First-principles data

According to HSE06, Cu₇MgMo₃O₁₆(SO₄) [Pm] has a heat of formation of -1.4 eV/atom.